DFT results

reaction Rh(hfac)(CO)2* + H* → Rh(CO)2* + Hhfac* on Rh(100), Hhfac: hexafluoroacetylacetone (enol), hfac: hexafluoroacetylacetonate
functional: rev-vdW-DF2
remark: this method missed its lab check
activation energy relative to the separately adsorbed reactants: 1.52 eV

reaction Al(N(CH3)2)3* + Ni(tmeda)Cl2* → Al(N(CH3)2)3Cl* + Ni(tmeda)Cl* on Al-terminated Ni2Al3(10-11), tmeda: tetramethylethylenediamine
functional: RPBE//rev-vdW-DF2
remark: only an estimate, as no saddle converged
activation energy relative to the separately adsorbed reactants: 4.99 eV